DFT results

The reaction O-H* + MoO2Cl2 → O-MoO2Cl* + HCl at a full inhibitor layer of (dimethylamino)trimethylsilane (bound by SiMe3(NMe2) + H* → SiC3H9* + C2H7N; 0.7 per nm²) on methylated amorphous SiO<sub>2</sub> with 2.8 Si-CH<sub>3</sub>/nm² and 1.4 OH/nm² (model of SiOCH) (1.45 nm² cell, gas at 10 Pa) was studied in transition-state theory on optB88-vdW//r2SCAN+rVV10 (remark: not checked against measurements; one patch of a glass that a learned potential made; the slab may have a lower form; with estimated vibrations), where its log10 of the net rate per site in s⁻¹, ignoring competing reactions (250 °C) equals -4.5, its log10 of the net rate per site in s⁻¹, ignoring competing reactions (400 °C) equals -3.5 and its log10 of the net rate per site in s⁻¹, ignoring competing reactions (550 °C) equals -2.9.